PBEsol ΔSCF on r2SCAN+rVV10 geometries run on a-SiO₂ (4.1 OH/nm²), C atom (in C8H26N4Zr; bonded to 3 H and N; one of 8 alike) of reacted Zr(NMe2)4 (turned into C8H26N4Zr (with H2 from the slab, on O)), adsorbate coverage of 0.69 per nm² (remark: not checked against measurements; one small patch, and a learned potential made the glass; the surface is metastable, as it has a lower form; other products may be lower) finished: core-level C 1s binding-energy shift (relative to C bonded to 3 H and N in gaseous Zr(NMe2)4) = 0.40 eV
r2SCAN ΔSCF on r2SCAN+rVV10 geometries run on bare Ru(0001), C atom (bonded to 3 H and N; one of 6 alike) of intact adsorbed Al(NMe2)3, coverage 0.99 per nm² (remark: not checked against measurements) finished: core-level C 1s binding-energy shift (relative to C bonded to 3 H and N in gaseous Al(NMe2)3, after adding the adsorbate-free surface's work function) = -0.55 eV, initial-state part of the C 1s shift (relative to C bonded to 3 H and N in gaseous Al(NMe2)3, after adding the adsorbate-free surface's work function) = 1.84 eV, final-state (screening) part of the C 1s shift (relative to C bonded to 3 H and N in gaseous Al(NMe2)3, after adding the adsorbate-free surface's work function) = -2.39 eV